Simulation summary

Compound	Space group	Method	Result
Cs3U2Ge2O11	P2_1/c	HSE06 hybrid DFT	maximum magnitude of the atomic-sphere moment μ(U) 0.84 μ_B
Ti2Ta6W	P-3m1	r2SCAN meta-GGA	real part of the relative permittivity at 633 nm -4.7; imaginary relative permittivity (2nk) at 633 nm 11